Simulation summary

## Sn2Te3 [R-3m], (0001)-oriented surface
the study of adsorption in HSE06+D4 (starting from r²SCAN's structures) results
HSE06-D4 Ead of H: 0.66 eV

## SrPd4Au8 [I4/mmm]
r2SCAN results
ρ: 14.52 g/cc
E_hull (compound itself excluded from the hull): 23 meV/atom
atomisation energy per atom: 3.79 eV/atom
DOS at EF: 0.34 per eV per atom

## MgAg3Sn [R-3m]
r²SCAN+rVV10 results
bulk modulus: 83 GPa

## CsZnScSe3 [Cmcm]
HSE06 results
calculated minimum direct band gap: 2.66 eV
calculated E_gap with SO coupling: 2.49 eV